First-principles data

| Formula | Symmetry | Case | Functional | Remark | Result |
|---|---|---|---|---|---|
| TaZrC2 | P4/mmm, #123 | - | DFT-PBEsol | - | D(E) averaged from about 0.2 eV below to about 0.2 eV above EF 0.284 states/eV per atom; mean carrier speed at the Fermi energy 7.512 10⁵ m/s |
| rock-salt YBi | Fm-3m | (110) surface, 13.2 Å film | DFT (LDA) | - | D(E) averaged from about 0.2 eV below to about 0.2 eV above EF 0.275 states/eV per atom |
| 6R-CaSi2 | R-3m, #166 | - | DFT-PBEsol | - | D(E) averaged from about 0.2 eV below to about 0.2 eV above EF 0.176 states/eV per atom |
| In2Te2S | Cm, #8 | - | DFT-PBE | - | D(E) averaged from about 0.2 eV below to about 0.2 eV above EF 0.078 states/eV per atom |
| Co2Al3 | C2/m | (100) surface, 7.4 Å film | DFT-PBE | doubtful: the cells may differ in a second way, such as a distortion that only some of them made, so their differences needn't come from the stated change | D(E) averaged from about 0.2 eV below to about 0.2 eV above EF 0.586 states/eV per atom |
| ordered Ta0.5Nb0.5C | R-3m, #166 | - | DFT-PBEsol | - | D(E) averaged from about 0.2 eV below to about 0.2 eV above EF 0.337 states/eV per atom; mean carrier speed at the Fermi energy 7.328 10⁵ m/s |
| FeMnV2 | P4/mmm, #123 | - | DFT-PBEsol | - | D(E) averaged from about 0.2 eV below to about 0.2 eV above EF 0.903 states/eV per atom; mean carrier speed at the Fermi energy 2.578 10⁵ m/s; spin polarization near the Fermi level 45.78 %; maximum spin magnetic moment on a single atom 0.674 μ_B |
| ScLuPCl (11-20) surface | R3m, #160 | 7.6 Å slab | WC | - | D(E) averaged from about 0.2 eV below to about 0.2 eV above EF 0.551 states/eV per atom |
| NbTiSi4 (010) surface | Amm2, #38 | 7.0 Å slab | DFT-PBEsol | - | D(E) averaged from about 0.2 eV below to about 0.2 eV above EF 0.503 states/eV per atom |
| rock-salt InN (001) surface | - | 7.0 Å slab | DFT (LDA) | doubtful | D(E) averaged from about 0.2 eV below to about 0.2 eV above EF 0.131 states/eV per atom |
| bct In (100) surface | - | 8.4 Å slab | DFT-PBEsol | doubtful | D(E) averaged from about 0.2 eV below to about 0.2 eV above EF 0.374 states/eV per atom |
| bcc Mo (111) surface | - | 6.3 Å slab | DFT-PBE | - | D(E) averaged from about 0.2 eV below to about 0.2 eV above EF 1.067 states/eV per atom |